First-principles data

HfNF (#166) by r2SCAN meta-GGA → volume 11.5 Å³/atom
Na$_{2}$CdCl$_{4}$ (#65) by MACE-MPA-0 (machine-learned potential) → volume 26.3 Å³/atom